When a C atom (bonded to 3 H and Si; one of 3 alike) of intact adsorbed SiMe3(OH) on amorphous HfO2 with 6.7 OH per nm² (coverage 0.84 per nm²) is calculated with r2SCAN ΔSCF on r2SCAN+rVV10 geometries (remark: its lab check passed, but had no case like this; one small patch, and a learned potential made the glass), the C 1s core-level binding energy (CLBE, from the surface's pre-adsorption vacuum level, aligned to one measured peak) is 288.83 eV.

When a C atom (in a molecule with no bond to the surface; bonded to 2 H and 2 C; one of 2 alike) of intact adsorbed tricarbonyl(1,3-cyclohexadiene)ruthenium on amorphous Al2O3 with 7.2 OH per nm² (coverage 0.90 per nm²) is calculated with PBEsol ΔSCF on r2SCAN+rVV10 geometries (remark: its lab check passed, but had no case like this; one small patch, and a learned potential made the glass; the surface is metastable, as it has a lower form), the C 1s core-level binding energy (CLBE, from the surface's pre-adsorption vacuum level, aligned to one measured peak) is 289.95 eV.

We ran HSE06 ΔSCF on r2SCAN+rVV10 geometries on a C atom (in C8H19N2Ta; bonded to 2 H, N and C; C-N 1.46 Å, C-C 1.52 Å) of the adsorbed product of the step O-H* + O-Ta(NtBu)(NEt2)2* → (O)2Ta(NtBu)(NEt2)* + HNEt2 (earlier: Ta(NtBu)(NEt2)3 binds at O-H and loses NEt2 as HNEt2) on Ta2O5 (amorphous, 4.7 surface OH per nm²) (areal coverage of 0.79 per square nanometer) (remark: its lab check passed, but had no case like this; one small patch, and a learned potential made the glass; the surface is metastable, as it has a lower form; the product may have lower forms) and found that its C 1s core-level binding energy (CLBE, from the surface's pre-adsorption vacuum level, aligned to one measured peak) is 290.05 eV.

When a C atom (in C3H9Si; bonded to 3 H and Si; one of 3 alike) of reacted SiMe3Cl (split into C3H9Si (on O) and Cl (on Ga)) on hydroxylated (010) surface of β-Ga2O3 with OH densities of 5.8 nm⁻² (terminal) and 5.8 nm⁻² (bridging) (areal coverage of 0.73 per square nanometer) is calculated with r2SCAN ΔSCF on r2SCAN+rVV10 geometries (remark: its lab check passed, but had no case like this; other products may be lower), the C 1s core-level binding energy (CLBE, from the surface's pre-adsorption vacuum level, aligned to one measured peak) is 289.39 eV.

We ran RPBE ΔSCF on r2SCAN+rVV10 geometries on a C atom (in C6H18N3Ti; bonded to 3 H and C; one of 2 alike) of the adsorbed product of the step N-Ti(NEtMe)3* + NH3 → N-Ti(NH2)(NEtMe)2* + HNEtMe (earlier: Ti(NEtMe)4 binds at N-H and loses NEtMe as HNEtMe) on (111) face of TiN with NH filling all positions of the missing next nitrogen layer (areal coverage of 1.08 per square nanometer) (remark: its lab check passed, but had no case like this; an idealized termination; the product may have lower forms; the hole is probably overscreened in this small cell; a charge-transfer final state, so the main line may lie higher) and found that its C 1s binding energy (referenced to the Fermi level, calibrated to one measured line) is 285.75 eV.

When a C atom (bonded to 3 H and C, and to Ti of the surface; one of 2 alike) of intact adsorbed Ti(OiPr)4 on bare C54-phase TiSi2(001) (areal coverage of 0.64 per square nanometer) is calculated with r2SCAN ΔSCF on r2SCAN+rVV10 geometries (remark: its lab check passed, but had no case like this; the thin slab distorts; the surface is metastable, as it has a lower form), the C 1s binding energy (referenced to the Fermi level, calibrated to one measured line) is 285.07 eV.

We ran RPBE ΔSCF on r2SCAN+rVV10 geometries on a C atom (in CO; bonded to O, and to 3 Co of the surface) of the adsorbed product of the step Mo(CO)6 → Mo(CO)5* + CO* on clean (0001) surface of cobalt (areal coverage of 1.19 per square nanometer) (remark: its lab check passed, but had no case like this; the product may have lower forms) and found that its C 1s binding energy (referenced to the Fermi level, calibrated to one measured line) is 285.13 eV.

When a C atom (bonded to H, 2 C and Hf) of intact adsorbed HfCp(NMe2)3 on hydroxylated wurtzite ZnO(0001) (5.6 bridging OH/nm²) (areal coverage of 0.92 per square nanometer) is calculated with HSE06 ΔSCF on r2SCAN+rVV10 geometries (remark: its lab check passed, but had no case like this; the slab has an unscreened polarization field; partly dissociated, with a bond stretched by over 18%; the slab's own field lowers the top's lines by roughly 0.2 eV against the substrate's; a bond of the surface opens), the C 1s core-level binding energy (CLBE, from the surface's pre-adsorption vacuum level, aligned to one measured peak) is 286.26 eV.